Simulation summary

- wurtzite CuCl [P63mc], (11-20) surface, 7.4 Å film: PBE EA 3.89 eV
- ScIn2GaN4 [R-3m], (11-20) surface, 4.8 Å film: PBEsol work function 4.28 eV
- MgCdS2O8 [Amm2]: r2SCAN+D4 effective mass of electrons 0.49 m₀
- Hf4GeSiN8 [C2/m]: PBEsol atomic volume 11.8 Å3/atom